Computed values

- yttrium scandium nitride (Y5ScN6) in C2/m: HSE06 heat of formation -1.82 eV atom⁻¹
- BiScS3 in Pnma: r2SCAN+rVV10 magnetic moment per atom 0.00 μB per atom
- Fe4Ge3As in Pm: r²SCAN shear modulus G 70 GPa, elastic modulus 177 GPa
- indium aluminum arsenide (In3AlAs4) in P-43m: HSE06, on the structure from r2SCAN+rVV10, of the electrons alone, at long wavelengths birefringence at the HSE06 level 0.000, refractive index n (HSE06) 3.223
- C1 Er1 Na2 O7 P1 in P21/m: PBE0 heat of formation -2.48 eV atom⁻¹
- Al2 Si1 Te1 in Pna21, temperature: 300: r2SCAN+rVV10 largest eigenvalue of κ_lat (r2SCAN, phonon BTE, T = 300 K) 12.80 W m-1 K-1, isotopically pure average lattice thermal conductivity at 300 K (r2SCAN, BTE) 12.59 W m-1 K-1, τ_4ph⁻¹/τ_tot⁻¹ for heat-carrying modes (r2SCAN-BTE, T = 300 K) 7.0 %, MFP below which phonons contribute 50% of κ_lat at 300 K (r²SCAN, BTE) 186.6 nm, lattice thermal conductivity κa at 300 K from r2SCAN BTE calculations 12.20 W m-1 K-1, r2SCAN lattice thermal conductivity κL in the b direction at 300 K from the phonon Boltzmann equation 12.80 W m-1 K-1
- Mg2SnSiN4 in I-42m: at 0 K, r2SCAN largest linear electro-optic coefficient at constant strain 1.12 pm/V, maximum clamped EO figure of merit n³r/εr (εr in the field direction) 1.35 pm/V, constant-strain EO figure of merit n³r in the most favorable direction 12.0 pm/V
- Ba8AuBi5 in I-4: r²SCAN r2SCAN electron-phonon coupling constant λ at a doping of 0.1 holes per atom 0.59, logarithmic average frequency of the Eliashberg function α²F(ω) from r2SCAN with 0.1 doped holes per atom 5.9 meV, superconducting Tc from an anisotropic r2SCAN calculation at a hole concentration of 0.1 per atom 1.5 K, superconducting Tc at 0.1 holes/atom (r2SCAN) 1.4 K
- Ac3InS6 in Cmc21, temperature: 300, mass of: S, mass: 202.0: Boltzmann equation in r2SCAN+rVV10, with S's mass set to 202 share of κ_lat due to interband phonon tunnelling at 300 K (r2SCAN, Boltzmann equation, mass substitution on one element) 7.45 %, four-phonon scattering fraction for heat-carrying modes at 300 K from the Boltzmann transport equation with r2SCAN and an altered atomic mass for one element 4.5 %, κ-weighted median phonon MFP at 300 K with mass substitution on one element (Boltzmann transport, r2SCAN meta-GGA) 45.3 nm, a-axis lattice thermal conductivity κ_lat at 300 K with mass substitution on one element (r2SCAN, phonon BTE) 1.61 W m-1 K-1, κL along b at 300 K (r2SCAN, phonon BTE, modified mass for one element) 1.41 W m-1 K-1, lattice thermal conductivity along the c axis at 300 K (BTE, r2SCAN, one element's mass modified) 1.96 W m-1 K-1
- Pr2ZnSb4 in P-4m2: r2SCAN, with independent particles Im(ñ) of the film at 365 nm 2.59, 365 nm refractive index (RI) of the film 2.99
- gadolinium molybdenum oxide (Gd2Mo3O12) in P-421m: derived from displacements and Berry phases for the dielectric response (r2SCAN) mean polar phonon frequency 152 1/cm
- lithium cadmium oxide (Li2Cd5O5) in Amm2, temperature: 300: r²SCAN (remark: without scattering by electrons; metallic, and in good metals electrons carry most of the heat; the lattice part leaves out scattering by electrons, so may be too high) largest eigenvalue of κ_lat (r2SCAN, phonon BTE, T = 300 K) 4.29 W m-1 K-1, isotopically pure average lattice thermal conductivity at 300 K (r2SCAN, BTE) 3.32 W m-1 K-1, lattice thermal conductivity κa at 300 K from r2SCAN BTE calculations 4.29 W m-1 K-1, r2SCAN lattice thermal conductivity κL in the b direction at 300 K from the phonon Boltzmann equation 4.03 W m-1 K-1, κL along c at 300 K (r2SCAN-BTE) 1.55 W m-1 K-1